DFT results

At the r2SCAN meta-GGA level, Ga2Sn4BiAs (Aem2) shows a bulk modulus B of 45 GPa.
At the HSE06 hybrid DFT level, Mg4S3Te3Zn2 (P3m1) shows a calculated minimum direct band gap of 2.257 eV and a harmonic mean of the directional hole effective masses of 0.350 m0.
At the WC level, Ti2PtAl3 (P63/mmc) (+3% biaxial strain in the (0001) plane) shows an electronic DOS in a window of about ±0.4 eV centered on the Fermi energy of 0.925 states/eV per atom, a near-EF spin polarization of -7.89 % and a largest local magnetic moment (spin contribution) of 0.463 Bohr magnetons.
At the WC level, Li3NbO4 (lithium orthoniobate) (P2/c) shows a calculated minimum direct band gap of 4.031 eV.
At the PBEsol+DMFT level, NiO3V (R-3) shows a maximum dynamically screened moment of a d shell in the paramagnetic state of 1.808 Bohr magnetons and a max. d-shell μ_inst of 1.874 Bohr magnetons.
According to DFT (PBEsol), ordered MgS0.25Te0.75 (R3m) has a C13 of 27.56 GPa, a C33 of 67.73 GPa, a C44 of 10.18 GPa, a Poisson's ratio (Voigt–Reuss–Hill average) of 0.357, a longitudinal acoustic velocity (polycrystalline average) of 4.010 km s⁻¹ and an isotropic aggregate VS of 1.890 km s⁻¹.
At the MACE-MPA-0 (machine-learned potential) level, In2AlBN4 (Pm) shows a heat of formation of -0.33 eV/atom.
At the PET-OMat-S (machine-learned potential) level, BCoIr2Mg (P4/mmm) shows a cell volume per atom of 13.2 Å³/atom.